[MS0] N4 Ru3 W1 (P3m1, No. 156): formation energy per atom = 0.4 eV per atom
[DFT (LDA)] As2 Cs1 K1 Mg2 (P4mm, No. 99): formation energy per atom = -0.7 eV per atom
[r²SCAN+rVV10] Al2 Lu1 Mg1 Pt2 (P-3m1, No. 164): formation energy per atom = -1.0 eV per atom
[RPA@r²SCAN] BN (Fmm2): formation energy per atom = -1.3 eV per atom [measured: BN (phase not stated): formation enthalpy = -251 kJ/mol (298 K, fluorine bomb calorimetry)]
[LAK] ordered Sr0.25Ba0.75S (R-3m, No. 166): formation energy per atom = -2.5 eV per atom
[DFT-r2SCAN] Ge2 Lu2 Nb1 Ti1 (P-4m2, No. 115): formation energy per atom = -0.8 eV per atom
[DFT-r2SCAN] In2AlP2As (P3m1): formation energy per atom = -0.5 eV per atom
[PET-MAD-S 1.6 (machine-learned potential)] Br6 Ga1 In2 Na1 (R-3, No. 148): formation energy per atom = -1.1 eV per atom
[DFT-HSE06] As4 Ca3 Cd2 Cu2 (P-3m1, No. 164): formation energy per atom = -0.8 eV per atom
[DFT-r2SCAN] Ba3PbSn2O9 (P-3m1): formation energy per atom = -2.3 eV per atom
[DFT-HSE06] TaZrMo2P4 (Pmm2): formation energy per atom = -1.0 eV per atom
[optPBE-vdW] Ag1 Ga1 Mg1 Te3 (Cm, No. 8): formation energy per atom = -0.5 eV per atom
[PET-OMAD-S (machine-learned potential)] Cd1 Mg1 P4 Si2 (I-4, No. 82): formation energy per atom = -0.3 eV per atom
[DFT-r2SCAN] Al2 Ca1 Te4 (P4/nbm, No. 125): formation energy per atom = -0.9 eV per atom
[optB88-vdW] In1 La1 (Imma, No. 74): formation energy per atom = -0.5 eV per atom
[DFT-r2SCAN] Cd2 Mg1 S8 Zn5 (P3m1, No. 156): formation energy per atom = -1.0 eV per atom
[BEEF-vdW] S4 V1 W1 (Amm2, No. 38): formation energy per atom = -0.9 eV per atom
[PET-MAD-S 1.6 (machine-learned potential)] Tl2CaGeS4 (I-42m): formation energy per atom = -1.0 eV per atom
[DFT-PBEsol] La2Sn3SiSb2 (Fmmm): formation energy per atom = -0.6 eV per atom
[DFT-HSE06] RuTaO4 (I41md): formation energy per atom = -2.1 eV per atom
[MS0] Hf1 K2 Nb1 O6 (Fm-3m, No. 225): formation energy per atom = -2.7 eV per atom
[PET-OMat-S (machine-learned potential)] AlB4As5 (R3m): formation energy per atom = 0.0 eV per atom
[DFT-HSE06] F6 K1 Ta1 (Fm-3m, No. 225): formation energy per atom = -3.4 eV per atom
[PET-OMAD-S (machine-learned potential)] ordered Mg0.25Zn1.75Ge (P-43m, No. 215): formation energy per atom = 0.0 eV per atom
[PET-OMat-S (machine-learned potential)] Au2 Si1 Te4 Zn1 (I-42m, No. 121): formation energy per atom = -0.1 eV per atom
[PET-MAD-S 1.6 (machine-learned potential)] Au2 S1 Sn1 Te2 (P3m1, No. 156): formation energy per atom = -0.1 eV per atom
[vdW-DF3-opt1] Rb3K3TeS2Se3 (R3): formation energy per atom = -1.0 eV per atom
[AM05] Nb3Ga2 (P4/mbm) (remark: doubtful: it includes the strain energy of another functional's geometry): formation energy per atom = -0.4 eV per atom
[r²SCAN-L] Ag1 Cu2 Ga1 (P4/mmm, No. 123): formation energy per atom = 0.0 eV per atom
[DFT (LDA)] Bi1 Ca1 I1 Mg1 (R-3m, No. 166) (remark: doubtful: it includes the strain energy of another functional's geometry): formation energy per atom = -1.1 eV per atom
[AM05] Mn1 Ni2 Sc2 Sn1 (P-3m1, No. 164) (remark: doubtful: it includes the strain energy of another functional's geometry): formation energy per atom = -0.3 eV per atom
[DFT-PBEsol] Zr2GaC MAX phase: formation energy per atom = -0.8 eV per atom